Simulation summary

Hf$_{3}$CN$_{2}$ (P2/m, no. 10) (+3% equibiaxial strain in (100)) was studied in r2SCAN (remark: doubtful), where its ΔE vs. the undeformed cell equals 36.74 meV atom⁻¹.
Within EAM (force field), Ni$_{2}$PtFe (P2/m, no. 10) (+2.25% biaxial strain in (010), no Poisson relaxation) is found to have a ΔE vs. the undeformed cell of 13.00 meV atom⁻¹ and an average in-plane normal stress (+ tensile, − compressive) of 7.439 GPa.
Within SevenNet-l3i5 (machine-learned potential), ordered Sn$_{0.1}$Si$_{0.4}$Ge$_{0.5}$ (Cm, no. 8) ([001] axis strained by +4.5%, remaining dimensions unchanged) is found to have a ΔE vs. the undeformed cell of 16.00 meV atom⁻¹ and a σ (uniaxial, tension positive) of 4.746 GPa.
Ga$_{2}$AlP$_{3}$O$_{12}$ (C2, no. 5) (ε_[010] = +3%, uniaxial) was studied in PBE, where its ΔE vs. the undeformed cell equals 1.692 meV atom⁻¹ and its σ (uniaxial, tension positive) equals 1.587 GPa.
PbYPS (P4/mmm, no. 123) (-4.5% biaxial strain in (001), no Poisson relaxation) was studied in MACE-MPA-0 (machine-learned potential), where its ΔE vs. the undeformed cell equals 66.59 meV atom⁻¹ and its average in-plane normal stress (+ tensile, − compressive) equals -10.72 GPa.
Pb3Zr2TiO9 (Pm) (+1% biaxial strain in the (001) plane) was studied in PBEsol, where its ΔE vs. the undeformed cell equals 1.286 meV atom⁻¹ and its average in-plane normal stress (+ tensile, − compressive) equals 1.612 GPa.
Within PET-OMAD-S (machine-learned potential), GeSi2 (Cm) (-1% uniaxial strain along [010]) is found to have a ΔE vs. the undeformed cell of 0.817 meV atom⁻¹ and a σ (uniaxial, tension positive) of -1.264 GPa.
Within r²SCAN+rVV10, ordered In$_{0.5}$Ga$_{0.5}$Se$_{0.5}$Te$_{0.5}$ (P$\bar{6}$m2, no. 187) (+1% equibiaxial strain in (0001)) is found to have a ΔE vs. the undeformed cell of 1.488 meV atom⁻¹ and an average in-plane normal stress (+ tensile, − compressive) of 0.825 GPa.
ordered Mg$_{0.5}$Zn$_{0.5}$O (R3m, no. 160) (-0.75% equibiaxial strain in (10$\bar{1}$0)) was studied in PET-OMAD-S (machine-learned potential), where its ΔE vs. the undeformed cell equals 0.787 meV atom⁻¹ and its average in-plane normal stress (+ tensile, − compressive) equals -1.397 GPa.
Within PET-MAD-S 1.6 (machine-learned potential), SrCaHf2O6 (I-42m) (-1.2% biaxial strain in the (001) plane) is found to have a ΔE vs. the undeformed cell of 3.862 meV atom⁻¹ and an average in-plane normal stress (+ tensile, − compressive) of -3.952 GPa.
Within rVV10, ReO3-type tungsten(VI) oxide (+0.75% equibiaxial strain in (110)) is found to have a ΔE vs. the undeformed cell of 1.618 meV atom⁻¹ and an average in-plane normal stress (+ tensile, − compressive) of 3.100 GPa.
Pb2HfTiO6 (I4mm) (-2% biaxial strain in the (100) plane) was studied in PET-OMAD-S+D3(BJ) (machine-learned potential), where its ΔE vs. the undeformed cell equals 8.590 meV atom⁻¹ and its average in-plane normal stress (+ tensile, − compressive) equals -5.527 GPa.
Within PBE+D3(BJ), ordered TaWSe$_{2.5}$Te$_{1.5}$ (P3m1, no. 156) (-2.25% biaxial strain in (0001), no Poisson relaxation) is found to have a ΔE vs. the undeformed cell of 9.780 meV atom⁻¹ and an average in-plane normal stress (+ tensile, − compressive) of -3.598 GPa.
ordered CdS$_{0.5}$Se$_{0.5}$ (P3m1, no. 156) (-3.6% biaxial strain in (0001), no Poisson relaxation) was studied in PBE+D3(BJ), where its ΔE vs. the undeformed cell equals 32.44 meV atom⁻¹ and its average in-plane normal stress (+ tensile, − compressive) equals -5.074 GPa.
Within SevenNet-0 (machine-learned potential), rutile vanadium dioxide (P4$_{2}$/mnm, no. 136) (+2.4% equibiaxial strain in (001)) is found to have a ΔE vs. the undeformed cell of 4.730 meV atom⁻¹ and an average in-plane normal stress (+ tensile, − compressive) of 2.655 GPa.
Within MACE-MPA-0 (machine-learned potential), In2GaAlO6 (R3) (+1.2% uniaxial strain along [1-100]) is found to have a ΔE vs. the undeformed cell of 1.137 meV atom⁻¹ and a σ (uniaxial, tension positive) of 2.747 GPa.
Within RPBE, Zn2SSe (P3m1) (-0.75% biaxial strain in the (0001) plane) is found to have a ΔE vs. the undeformed cell of 1.032 meV atom⁻¹ and an average in-plane normal stress (+ tensile, − compressive) of -0.928 GPa.
Within PET-MAD-S 1.6 (machine-learned potential), GaBP2 (P-4m2) (-2% biaxial strain in the (001) plane) is found to have a ΔE vs. the undeformed cell of 9.143 meV atom⁻¹ and an average in-plane normal stress (+ tensile, − compressive) of -4.829 GPa.
Within PBE, Bi$_{2}$HfSrSb$_{4}$ (P4/mmm, no. 123) (+3% biaxial strain in (001), no Poisson relaxation) (remark: doubtful: it includes the strain energy of another functional's geometry) is found to have a ΔE vs. the undeformed cell of -11.71 meV atom⁻¹.
Within MACE-MPA-0 (machine-learned potential), In$_{2}$Ca (P6$_{3}$/mmc, no. 194) (+2.4% biaxial strain in (0001), no Poisson relaxation) is found to have a ΔE vs. the undeformed cell of 8.786 meV atom⁻¹ and an average in-plane normal stress (+ tensile, − compressive) of 1.996 GPa.
vacancy-ordered double perovskite cesium hexachlorotellurate (+2% equibiaxial strain in (001)) was studied in CHGNet 0.3.0 (machine-learned potential), where its ΔE vs. the undeformed cell equals 0.699 meV atom⁻¹ and its average in-plane normal stress (+ tensile, − compressive) equals 0.164 GPa.
ordered Hf$_{0.5}$Zr$_{0.5}$O$_{2}$ (P2$_{1}$/c, no. 14) (+3% biaxial strain in (001), no Poisson relaxation) was studied in CHGNet 0.3.0 (machine-learned potential), where its ΔE vs. the undeformed cell equals 31.98 meV atom⁻¹ and its average in-plane normal stress (+ tensile, − compressive) equals 12.42 GPa.
manganese(II) sulfide (P6$_{3}$/mmc, no. 194) ([1$\bar{1}$00], [0001] shear strain component = +2.25%) was studied in SevenNet-l3i5 (machine-learned potential), where its ΔE vs. the undeformed cell equals 0.760 meV atom⁻¹ and its shearing stress (τ) equals 0.642 GPa.
Within PET-OMat-S (machine-learned potential), Ga3AlN4 (R-3m) (+1.5% biaxial strain in the (0001) plane, other dimensions held) is found to have a ΔE vs. the undeformed cell of 7.398 meV atom⁻¹ and an average in-plane normal stress (+ tensile, − compressive) of 8.156 GPa.
A7 antimony (+2% biaxial strain in (0001), no Poisson relaxation) was studied in PBEsol, where its ΔE vs. the undeformed cell equals 9.319 meV atom⁻¹ and its average in-plane normal stress (+ tensile, − compressive) equals 2.420 GPa.
PtCrO$_{2}$ (C2/m, no. 12) (+2% biaxial strain in (010), no Poisson relaxation) was studied in PBEsol, where its ΔE vs. the undeformed cell equals 16.02 meV atom⁻¹ and its average in-plane normal stress (+ tensile, − compressive) equals 11.39 GPa.
Fe3NiB2 (Fmm2) (-3% uniaxial strain along [001]) was studied in MACE-MPA-0 (machine-learned potential), where its ΔE vs. the undeformed cell equals 9.325 meV atom⁻¹ and its σ (uniaxial, tension positive) equals -11.19 GPa.
Within PET-OMAD-S (machine-learned potential), ordered Mg$_{0.125}$Zn$_{0.875}$O (C2/m, no. 12) (+1% equibiaxial strain in (001)) is found to have a ΔE vs. the undeformed cell of 1.501 meV atom⁻¹ and an average in-plane normal stress (+ tensile, − compressive) of 2.431 GPa.
Within vdW-DF-cx, AuCaAs (P6$_{3}$/mmc, no. 194) (+1% equibiaxial strain in (10$\bar{1}$0)) is found to have a ΔE vs. the undeformed cell of 1.504 meV atom⁻¹ and an average in-plane normal stress (+ tensile, − compressive) of 1.052 GPa.
Within AM05, Zn4S3Se (P3m1) (+1.5% biaxial strain in the (0001) plane, other dimensions held) is found to have a ΔE vs. the undeformed cell of 4.846 meV atom⁻¹ and an average in-plane normal stress (+ tensile, − compressive) of 2.301 GPa.
Within rVV10, GeScSb$_{3}$S$_{7}$ (P3m1, no. 156) ([0001] axis strained by -3%, remaining dimensions unchanged) is found to have a ΔE vs. the undeformed cell of 4.060 meV atom⁻¹ and a σ (uniaxial, tension positive) of -1.889 GPa.
Within PET-OMat-S (machine-learned potential), a sheet of vanadium diselenide (uniaxial strain of +0.5% parallel to the shortest primitive vector) (remark: not the ground state) is found to have a ΔE vs. the undeformed cell of 0.139 meV atom⁻¹ and a 2D uniaxial stress σ (positive in tension) of 0.280 N/m.